Calculated properties

Q: What does DFT-PBEsol give for ScIn3Al3N7 in Cm, no. 8?
A: The electron band mass is 0.22 mₑ.

Task: estimate the DFT-r2SCAN result for Hf12Al3Sn in P4/mmm.
Answer: mean density of states in a window of roughly ±0.4 eV centred on EF 0.799 states/eV per atom

Task: estimate the DFT-PBEsol result for V substituting for Nb in NbPdSi in Pnma (25% V).
Answer: mean density of states in a window of roughly ±0.4 eV centred on EF 0.641 states/eV per atom

Q: What does DFT-HSE06 give for a (100)-oriented RhAsP surface in P21, no. 4 (16.2 Å thick film) (remark: doubtful: it includes the strain energy of another functional's geometry)?
A: The surface formation energy is 1.20 J/m2.

Task: estimate the DFT-r2SCAN result for the Ag_Mg⁰ defect in MgZrAuAg in F-43m, no. 216 (32 atoms per supercell, pure elements as reference).
Answer: E_f 0.74 eV

Task: estimate the DFT-r2SCAN result for the Mg_Mn defect in MnCo2Ge in Fm-3m, no. 225 (1/8 substitution).
Answer: cell parameter a 5.694 Å, average bond length at the dopant site (8 nearest neighbors) 2.509 Å and atomic volume change ΔΩ/Ω0 0.464 %

Q: What does DFT-HSE06 give for Au substituting for Pd (site 2 of 2) in Pd2P2O7 in C2/c (1 in 8)?
A: The substitutional energy is 1.60 eV.

Q: What does r²SCAN+SOC give for Mg4YCu in Cmmm, no. 65?
A: The mean density of states in a window of roughly ±0.4 eV centred on EF is 0.498 states/eV per atom.

Q: What does DFT-PBEsol give for a (11-20)-oriented lithium sulphide surface in P63/mmc, no. 194 (9.7 Å thick film)?
A: The calculated bandgap energy is 3.15 eV.

Task: estimate the OFR2 result for a two-dimensional (2D) nanosheet of MoSeTe in Pnnm, no. 58 (1 layer thick).
Answer: ionization potential 5.02 eV

Task: estimate the DFT-HSE06 result for a (110)-oriented Ta3Mo surface in Fm-3m, no. 225 (9.2 Å thick film).
Answer: calculated bandgap energy 0.00 eV

Task: estimate the DFT-PBEsol result for TmAgSe2 in P212121.
Answer: V/N 23.4 Å3/atom

Task: estimate the DFT-HSE06 result for the Ni_Au⁰ defect in La2Ni3AuAs4 in P-4m2, no. 115 (40 atoms per supercell, pure elements as reference) (remark: doubtful: it includes the strain energy of another functional's geometry).
Answer: E_f -0.76 eV

Task: estimate the PBE0-1/3 result for the In_Zn defect in wurtz-kesterite Ag2ZnSiS4 (1/4 substitution).
Answer: calculated max. energy gap near EF 1.734 eV, calculated E_gap (HOMO-LUMO) 1.662 eV, total spin moment ms of the cell 1 μ_B and maximum atom-resolved spin moment 0.251 μ_B
Measurements on undoped Ag2ZnSiS4 (Pc) find an optical gap of 3.28 eV.

Q: What does DFT-HSE06 give for a substitutional Rb impurity at the K site in KHO in P2_1/c, No. 14 (site fraction 1/24)?
A: The unit cell dimension b is 3.974 Å and the average bond length at the dopant site (9 nearest neighbors) is 2.845 Å.

Task: estimate the DFT-PBEsol result for a (110)-oriented Sc8C2N3 surface in C2/m, no. 12 (16.6 Å thick film).
Answer: mean density of states in a window of roughly ±0.2 eV centred on EF 0.684 states/eV per atom